DFT results

When orthorhombic Si4 Ti3 W3 (Amm2, orthorhombic) is calculated with SCAN, the density of states within about 0.2 eV of the Fermi energy is 0.594 states/eV per atom.

We ran optB88-vdW on cubic Cu1 Ga1 Ir1 Pd1 (F-43m, cubic) (at 10 GPa) and found that its density of states within about 0.2 eV of the Fermi energy is 0.348 states/eV per atom and its average v<sub>F</sub> is 5.702 10⁵ m/s.

We ran PBEsol+SOC on cubic Al1 Mn2 Mo1 (Fm-3m, cubic) (-1.5% biaxial strain in the (001) plane) and found that its density of states within about 0.2 eV of the Fermi energy is 0.845 states/eV per atom, its largest local spin magnetic moment μ<sub>spin</sub> is 0.758 μB and its maximum on-site orbital magnetic moment (absolute value) is 0.021 μB.

We ran r2SCAN+D4 on cubic Ba1 Zn1 (Pm-3m, cubic) and found that its density of states within about 0.2 eV of the Fermi energy is 0.761 states/eV per atom and its average v<sub>F</sub> is 6.291 10⁵ m/s.

When rutile vanadium dioxide (+2% uniaxial strain along [110], other dimensions held) is calculated with r²SCAN, the density of states within about 0.2 eV of the Fermi energy is 0.467 states/eV per atom, the degree of spin polarisation around E<sub>F</sub> is 100 %, the largest local spin magnetic moment μ<sub>spin</sub> is 0.997 μB, the strain energy per atom is 5.926 meV per atom and the longitudinal stress in uniaxial tension (+) or compression (−) is 9.353 GPa.

We ran vdW-DF3-opt2 on orthorhombic C1 N3 Ti4 (Cmmm, orthorhombic) and found that its density of states within about 0.2 eV of the Fermi energy is 0.372 states/eV per atom.

We ran r2SCAN-L on tetragonal Pd1 Zr2 (I4/mmm, tetragonal) (on the lattice of Ti2Pd) and found that its density of states within about 0.2 eV of the Fermi energy is 0.616 states/eV per atom and its average v<sub>F</sub> is 4.409 10⁵ m/s.

We ran vdW-DF-cx on monoclinic Ir1 Pt3 Si2 (Cm, monoclinic) and found that its density of states within about 0.2 eV of the Fermi energy is 0.184 states/eV per atom.

We ran HSE06 on tetragonal Li5 Pt1 (P4/mmm, tetragonal) and found that its density of states within about 0.2 eV of the Fermi energy is 0.283 states/eV per atom.

When tetragonal Ba1 Ni1 P2 V1 (I-4m2, tetragonal) is calculated with HSE06, the density of states within about 0.2 eV of the Fermi energy is 0.177 states/eV per atom, the degree of spin polarisation around E<sub>F</sub> is 51.75 % and the largest local spin magnetic moment μ<sub>spin</sub> is 1.687 μB.

When trigonal C4 Nb1 Si2 Ta1 (P3m1, trigonal) (-4.5% biaxial strain in the (10-10) plane) is calculated with TM (remark: doubtful), the density of states within about 0.2 eV of the Fermi energy is 0.319 states/eV per atom.

When tetragonal cupric oxide (CuO) (P4<sub>2</sub>/mmc, tetragonal) (+1.5% biaxial strain in the (100) plane) is calculated with r²SCAN, the density of states within about 0.2 eV of the Fermi energy is 0.563 states/eV per atom, the average v<sub>F</sub> is 2.895 10⁵ m/s, the strain energy per atom is 4.904 meV per atom and the mean in-plane stress σ<sub>∥</sub> (positive = tensile) is 4.785 GPa.

When hexagonal Rh3 Zn1 (P6<sub>3</sub>/mmc, hexagonal) is calculated with PBEsol, the density of states within about 0.2 eV of the Fermi energy is 1.334 states/eV per atom.

When In2Al2NSb3 (P3m1) is calculated with r²SCAN, the density of states within about 0.2 eV of the Fermi energy is 0.132 states/eV per atom.

We ran mTASK on trigonal Hf1 N3 Y2 (P-3m1, trigonal) and found that its density of states within about 0.2 eV of the Fermi energy is 0.161 states/eV per atom.

When hexagonal Hf1 Se2 Te2 V1 (P-6m2, hexagonal) is calculated with BEEF-vdW, the density of states within about 0.2 eV of the Fermi energy is 0.480 states/eV per atom, the degree of spin polarisation around E<sub>F</sub> is 30.45 %, the c<sub>11</sub> is 1.51 GPa, the c<sub>12</sub> is 86.57 GPa, the c<sub>13</sub> is 7.09 GPa and the c<sub>33</sub> is 20.71 GPa.